First-principles data

[r²SCAN+rVV10] Zn cluster with 3 atoms on Cu(100), minimum-energy surface-parallel geometry: min. d(Zn–Zn), intracluster = 2.54 angstrom, d_min to surface Cu = 2.43 angstrom, cluster charge by Bader (QTAIM) partitioning = 0.36 e, Σm_Hirshfeld over the cluster atoms (spin only) = 0.0 μB, adhesion energy relative to the free cluster frozen in its supported geometry (positive = bound) = 5.44 eV